[r2SCAN+U] iron(III) vanadate (FeVO4) [C2/m, #12]: frequency of the lowest-lying optical mode = -31 cm⁻¹
[r2SCAN+U] Na3CaFe2P3O12 [C2/c, #15]: frequency of the lowest-lying optical mode = 77 cm⁻¹